Formula	Space group	Theory	Remark	Result
InSbSn	F-43m, #216	PET-OMat-S (machine-learned potential)	doubtful: the cell is unstable against strain in DFT	elastic stiffness constant C11 34.70 GPa; elastic stiffness constant C12 30.12 GPa; elastic stiffness constant C44 -2.49 GPa
CoF₆Na	R-3, #148	CHGNet 0.3.0 (machine-learned potential)	-	elastic stiffness constant C11 5.83 GPa; elastic stiffness constant C12 -4.32 GPa; elastic stiffness constant C13 -3.89 GPa; elastic stiffness constant C33 9.15 GPa; elastic stiffness constant C44 -0.85 GPa
NiYZn₄	R3m, #160	HSE06	doubtful: the cell is unstable against strain in DFT	elastic stiffness constant C11 102.5 GPa; elastic stiffness constant C12 95.32 GPa; elastic stiffness constant C13 61.35 GPa; elastic stiffness constant C33 154.8 GPa; elastic stiffness constant C44 -1.77 GPa
F₃KLi₂	I4/mmm, #139	SevenNet-l3i5 (machine-learned potential)	doubtful: the cell is unstable against strain in DFT	elastic stiffness constant C11 46.21 GPa; elastic stiffness constant C12 86.01 GPa; elastic stiffness constant C13 12.16 GPa; elastic stiffness constant C33 71.51 GPa; elastic stiffness constant C44 15.16 GPa